{"compound": "YZnGe", "space_group": "P63/mmc", "system": "electrons", "method": "r2SCAN + SOC", "remark": "The undoped crystal's own electrons and holes change the coefficient by 10 μV/K or more up to 10²¹ per cm³ at 300 K, up to 10²¹ at 600 K and up to 10²¹ at 900 K, and the second set's often at heavier doping and lower temperature too. Those values hang on the overlap, and on giving electrons and holes the same relaxation time. r2SCAN can close a real gap. HSE06 gives these bands no gap", "Seebeck coefficient at room temperature and a carrier concentration of 1e+18 cm⁻³ [μV/K]": -8, "Seebeck coefficient at room temperature and a carrier concentration of 1e+19 cm⁻³ [μV/K]": -8, "Seebeck coefficient at room temperature and a carrier concentration of 1e+20 cm⁻³ [μV/K]": -8, "Seebeck coefficient at room temperature and a carrier concentration of 1e+21 cm⁻³ [μV/K]": -6}
{"compound": "PdNb2S6", "space_group": "#12", "system": "p-type conduction", "method": "HSE06 + SOC", "Seebeck coefficient at room temperature and a carrier concentration of 1e+19 cm⁻³ [μV/K]": 7}
{"compound": "VTaO5", "space_group": "#14", "system": "electron carriers", "method": "HSE06 hybrid DFT", "Seebeck coefficient at room temperature and a carrier concentration of 1e+21 cm⁻³ [μV/K]": -18}
{"compound": "LaLiGe2", "space_group": "#62", "system": "p-type conduction", "method": "HSE06 + SOC", "Seebeck coefficient at room temperature and a carrier concentration of 1e+18 cm⁻³ [μV/K]": 4, "Seebeck coefficient at room temperature and a carrier concentration of 1e+19 cm⁻³ [μV/K]": 4, "Seebeck coefficient at room temperature and a carrier concentration of 1e+21 cm⁻³ [μV/K]": 6}
{"compound": "Zn3P2S8", "space_group": "#118", "system": "electron carriers", "method": "r2SCAN + SOC", "Seebeck coefficient at room temperature and a carrier concentration of 1e+21 cm⁻³ [μV/K]": -33}
{"compound": "ZrSiTe", "space_group": "P4/nmm", "system": "electrons", "method": "HSE06 + SOC", "Seebeck coefficient at room temperature and a carrier concentration of 1e+21 cm⁻³ [μV/K]": -2}
{"compound": "Ba4Ta2O9", "space_group": "P63/m", "system": "electrons", "method": "HSE06 + SOC", "Seebeck coefficient at room temperature and a carrier concentration of 1e+18 cm⁻³ [μV/K]": -591, "Seebeck coefficient at room temperature and a carrier concentration of 1e+19 cm⁻³ [μV/K]": -395, "Seebeck coefficient at room temperature and a carrier concentration of 1e+21 cm⁻³ [μV/K]": -57}
{"compound": "YBa2GeS5", "space_group": "#36", "system": "p-type conduction", "method": "r2SCAN + SOC", "remark": "The undoped crystal's own electrons and holes change the coefficient by 10 μV/K or more up to 10²¹ per cm³ at 300 K, up to 10²¹ at 600 K and up to 10²¹ at 900 K, and the second set's often at heavier doping and lower temperature too. Those values, of which some even have their sign reversed, hang on the overlap, and on giving electrons and holes the same relaxation time. r2SCAN can close a real gap", "Seebeck coefficient at room temperature and a carrier concentration of 1e+18 cm⁻³ [μV/K]": 0, "Seebeck coefficient at room temperature and a carrier concentration of 1e+19 cm⁻³ [μV/K]": 0, "Seebeck coefficient at room temperature and a carrier concentration of 1e+20 cm⁻³ [μV/K]": 0, "Seebeck coefficient at room temperature and a carrier concentration of 1e+21 cm⁻³ [μV/K]": -2}
{"compound": "Y2Zr8O19", "space_group": "P-4m2", "system": "electrons", "method": "HSE06 + SOC", "Seebeck coefficient at room temperature and a carrier concentration of 1e+18 cm⁻³ [μV/K]": -442, "Seebeck coefficient at room temperature and a carrier concentration of 1e+19 cm⁻³ [μV/K]": -244, "Seebeck coefficient at room temperature and a carrier concentration of 1e+20 cm⁻³ [μV/K]": -67}
{"compound": "CoInTeO6", "space_group": "P312", "system": "holes", "method": "HSE06 + SOC", "Seebeck coefficient at room temperature and a carrier concentration of 1e+18 cm⁻³ [μV/K]": 730, "Seebeck coefficient at room temperature and a carrier concentration of 1e+19 cm⁻³ [μV/K]": 531, "Seebeck coefficient at room temperature and a carrier concentration of 1e+20 cm⁻³ [μV/K]": 336, "Seebeck coefficient at room temperature and a carrier concentration of 1e+21 cm⁻³ [μV/K]": 163}
{"compound": "Li3IrH6", "space_group": "Pnma", "system": "holes", "method": "HSE06 + SOC", "Seebeck coefficient at room temperature and a carrier concentration of 1e+21 cm⁻³ [μV/K]": 93}
{"compound": "BaCu4As2", "space_group": "R-3m", "system": "electrons", "method": "r2SCAN + SOC", "remark": "The undoped crystal's own electrons and holes change the coefficient by 10 μV/K or more up to 10²¹ per cm³ at 300 K, up to 10²¹ at 600 K and up to 10²¹ at 900 K, and the second set's often at heavier doping and lower temperature too. Those values hang on the overlap, and on giving electrons and holes the same relaxation time. r2SCAN can close a real gap", "Seebeck coefficient at room temperature and a carrier concentration of 1e+20 cm⁻³ [μV/K]": -5}
{"compound": "calcium pyroborate", "space_group": "#19", "system": "electron carriers", "method": "r2SCAN + SOC", "Seebeck coefficient at room temperature and a carrier concentration of 1e+18 cm⁻³ [μV/K]": -417, "Seebeck coefficient at room temperature and a carrier concentration of 1e+19 cm⁻³ [μV/K]": -225, "Seebeck coefficient at room temperature and a carrier concentration of 1e+20 cm⁻³ [μV/K]": -76}
{"compound": "La3BO3N2", "space_group": "#62", "system": "electron carriers", "method": "r2SCAN + SOC", "Seebeck coefficient at room temperature and a carrier concentration of 1e+21 cm⁻³ [μV/K]": -15}
{"compound": "Sc2Ba3O5F2", "space_group": "#139", "system": "electron carriers", "method": "HSE06 + SOC", "Seebeck coefficient at room temperature and a carrier concentration of 1e+18 cm⁻³ [μV/K]": -472, "Seebeck coefficient at room temperature and a carrier concentration of 1e+19 cm⁻³ [μV/K]": -280, "Seebeck coefficient at room temperature and a carrier concentration of 1e+20 cm⁻³ [μV/K]": -109, "Seebeck coefficient at room temperature and a carrier concentration of 1e+21 cm⁻³ [μV/K]": -68}
{"compound": "indium(III) chloride", "space_group": "#12", "system": "p-type conduction", "method": "HSE06 + SOC", "Seebeck coefficient at room temperature and a carrier concentration of 1e+18 cm⁻³ [μV/K]": 754, "Seebeck coefficient at room temperature and a carrier concentration of 1e+19 cm⁻³ [μV/K]": 556, "Seebeck coefficient at room temperature and a carrier concentration of 1e+20 cm⁻³ [μV/K]": 359, "Seebeck coefficient at room temperature and a carrier concentration of 1e+21 cm⁻³ [μV/K]": 174}
{"compound": "MgP2", "space_group": "#64", "system": "p-type conduction", "method": "r2SCAN + SOC", "remark": "The undoped crystal's own electrons and holes change the coefficient by 10 μV/K or more up to 10¹⁸ per cm³ at 900 K, and the second set's often at heavier doping and lower temperature too. Those values hang on the gap, and on giving electrons and holes the same relaxation time. r2SCAN usually makes a gap too narrow. HSE06 gives these bands a gap of 1.30 eV", "Seebeck coefficient at room temperature and a carrier concentration of 1e+21 cm⁻³ [μV/K]": 38}
{"compound": "barium metasilicate", "space_group": "#15", "system": "p-type conduction", "method": "r2SCAN + SOC", "remark": "The holes are so heavy that they may hop rather than move in bands, which the calculation assumes", "Seebeck coefficient at room temperature and a carrier concentration of 1e+21 cm⁻³ [μV/K]": 142}
{"compound": "diboron trisulfide", "space_group": "#14", "system": "electron carriers", "method": "r2SCAN + SOC", "Seebeck coefficient at room temperature and a carrier concentration of 1e+18 cm⁻³ [μV/K]": -513, "Seebeck coefficient at room temperature and a carrier concentration of 1e+19 cm⁻³ [μV/K]": -316, "Seebeck coefficient at room temperature and a carrier concentration of 1e+20 cm⁻³ [μV/K]": -133, "Seebeck coefficient at room temperature and a carrier concentration of 1e+21 cm⁻³ [μV/K]": -20}
{"compound": "RhAgS2", "space_group": "#11", "system": "p-type conduction", "method": "HSE06 + SOC", "Seebeck coefficient at room temperature and a carrier concentration of 1e+18 cm⁻³ [μV/K]": 700, "Seebeck coefficient at room temperature and a carrier concentration of 1e+19 cm⁻³ [μV/K]": 502, "Seebeck coefficient at room temperature and a carrier concentration of 1e+20 cm⁻³ [μV/K]": 303, "Seebeck coefficient at room temperature and a carrier concentration of 1e+21 cm⁻³ [μV/K]": 111}
{"compound": "M-type lutetium tantalate", "system": "p-type conduction", "method": "HSE06 + SOC", "Seebeck coefficient at room temperature and a carrier concentration of 1e+18 cm⁻³ [μV/K]": 622, "Seebeck coefficient at room temperature and a carrier concentration of 1e+19 cm⁻³ [μV/K]": 425, "Seebeck coefficient at room temperature and a carrier concentration of 1e+20 cm⁻³ [μV/K]": 234, "Seebeck coefficient at room temperature and a carrier concentration of 1e+21 cm⁻³ [μV/K]": 87}
{"compound": "La2CaO4", "space_group": "#62", "system": "electron carriers", "method": "r2SCAN + SOC", "Seebeck coefficient at room temperature and a carrier concentration of 1e+21 cm⁻³ [μV/K]": -38}
{"compound": "C6H6AgBF4N4", "space_group": "#7", "system": "p-type conduction", "method": "HSE06 + SOC", "Seebeck coefficient at room temperature and a carrier concentration of 1e+21 cm⁻³ [μV/K]": 53}
{"compound": "NaTa3N5", "space_group": "Cmcm", "system": "electrons", "method": "HSE06 + SOC", "Seebeck coefficient at room temperature and a carrier concentration of 1e+21 cm⁻³ [μV/K]": 8}